Computed values

amorphous In-Ga-Zn oxide (In:Ga:Zn = 5:1:6), Zn atom (bonded to 4 O at 1.96 to 2.03 Å), defect-free, quenched sample 5 | r²SCAN (remark: such values missed their lab check; a learned potential made the glass) | quadrupole coupling C_Q of ⁶⁷Zn 16.0 MHz | field-gradient asymmetry η 0.76
4H-SiC, Re_Si, 4H polytype, charge +1, spin 1, on the quasi-cubic site of Si, about C3v symmetry, nucleus: C with 3 Si at 1.89 to 1.91 Å and 1 Re at 1.97 Å, 1.97 Å from the atom with the most spin, mean of 3 alike | r2SCAN on HSE06 geometries (remark: in a test radical the isotropic part was over 25% off the all-electron value) | isotropic ¹³C hyperfine coupling a -8.85 MHz | axial ¹³C hyperfine coupling b (A∥ = a + 2b) -0.96 MHz
MoP [P-6m2], vacancy-mediated Si diffusion, Mo-substitutional, in a pair with V_Mo, rich limits at Δμ_i = 0 or zero vacancy formation energy, whichever is reached first, without other compounds | RPBE on r2SCAN geometries (remark: the same calculation in r2SCAN missed its lab check; a structure wasn't relaxed in its final electronic state; diffusion in real samples may be far faster) | activation energy of diffusion with equilibrium vacancies (Mo-rich) 4.91 eV | activation energy of diffusion with equilibrium vacancies (P-rich) 3.66 eV
O-deficient site (V_O) with added S close to the a-HfO2/a-In2O3 interface, 2.4 angstroms inside the In2O3 (amorphous) from interface 1 | HISS (remark: one site in one model; a lower structure may be missing; includes a wider rearrangement of the stack; its depth differs with its charge; not checked against measurements) | binding energy (positive if bound) relative to a free S atom (Fermi level at the CBM of amorphous In2O3) 2.70 eV
amorphous In-Ga oxide (In:Ga = 1:1), O atom (bonded to 3 Ga; 2.59 Å from the defect) at interstitial H (charge -1; as a hydroxyl; nearest metals Ga at 2.4 Å, In at 2.5 Å, In at 2.6 Å, Ga at 2.6 Å and Ga at 2.8 Å) | r²SCAN (remark: such values missed their lab check; a learned potential made the glass; it may ionize in a larger cell; metals trap two of the electrons, and in HSE06 such forms are almost never as stable as charge +1; includes a lasting rearrangement of the glass) | quadrupole coupling C_Q of ¹⁷O 5.90 MHz | field-gradient asymmetry η 0.58
Ge(110), with one H on each top Ge atom, after adsorbing 4.4 H per nm², reaction H(g) → H(surface), 1.36 nm² cell | rev-vdW-DF2//r2SCAN+rVV10 (remark: r2SCAN+rVV10 missed its lab check on metals; a rebuilt layer, which a real surface needn't reach) | mean reaction energy (from zero up to this coverage) -2.23 eV
oxygen vacancy in amorphous mixed In–Hf oxide, metal ratio In:Hf = 5:1, averaged over sites, Fermi level at E_C, chemical potential from ½O2 | HISS (remark: a learned potential made the glass; not checked against measurements) | formation energy (charge +2) 3.58 eV
In diffusion in fcc Cu along the Σ3 (111) symmetric tilt grain boundary with tilt axis [1-10] | r²SCAN (remark: this method missed its lab check) | segregation energy from its most stable site in bulk Cu (negative if bound) 0.01 eV